## amorphous SiO2 with 4.1 OH per nm², band of the Si-O stretch of OH bonded to Si (mixed with the Si-O stretch of O bonded to Hf and Si; one mode per cell) at the reacting site before the step (O)2Hf(NEtMe)2* + H2O → (O)2Hf(NEtMe)(OH)* + HNEtMe (earlier: Hf(NEtMe)4 binds at O-H and loses NEtMe as HNEtMe, then the grafted group loses NEtMe as HNEtMe to another O-H), 1.5 nm² cell
rev-vdW-DF2 results
remark: not checked against measurements; one small patch, and a learned potential made the glass
IR band intensity per simulation cell (electric field along the surface normal): 11 km/mol